Calculated properties

- Sc2RuGeSi(010) (C2/m), film thickness 8.1 Å: PET-OMat-S (machine-learned potential) surface energy 1.75 J/m²
- Sc9HfAl2 (P4/mmm), neutral Sc vacancy (site 4 of 4), 24-atom cell: PBEsol density of states within about 0.4 eV of the Fermi level 1.270 states/eV per atom
- ZrCoSi(100) (Pnma), film thickness 12.8 Å: r2SCAN density of states within about 0.2 eV of the Fermi level 0.682 states/eV per atom
- SrPd2Zn (C2/m), neutral palladium vacancy, 36 atoms per supercell: HSE06 density of states within about 0.4 eV of the Fermi level 0.285 states/eV per atom
- Th5Pb4 (P63/mcm), antimony substituting for lead (9-fold site), 1/16 substitution: r2SCAN+SOC density of states within about 0.4 eV of the Fermi level 0.738 states/eV per atom
- TaWS4 (Pmmn), isolated sheet, 3 layers thick: rVV10 work function 6.01 eV
- Hf3N (P6322), (11-20) surface, 5.5 Å film: PBEsol density of states within about 0.2 eV of the Fermi level 1.059 states/eV per atom
- Hf2MoPtSi2(100) (Pmn21), film thickness 11.1 Å: r2SCAN surface energy 2.46 J/m²
- TiRuAl2 (F-43m), zirconium substituting for titanium, 1/16 substitution: HSE06 calculated widest gap near the Fermi level 0.814 eV, calculated gap between filled and empty levels 0.814 eV
- GaAlP2 (Pmm2), neutral Ga vacancy (site 2 of 2), 48-atom cell, from the pure elements: MACE-MPA-0 (machine-learned potential) defect formation energy 2.55 eV
- W2Ru3Ir3 (Pm), neutral tungsten vacancy (site 1 of 2), supercell size: 32 atoms, reference: pure elements: HSE06 (remark: doubtful: it includes the strain energy of another functional's geometry) defect formation energy 5.50 eV
- Hf6NiGa2 (P-62m), zirconium substituting for hafnium (14-fold site), x_Zr = 16.7%: PBEsol density of states within about 0.4 eV of the Fermi level 0.957 states/eV per atom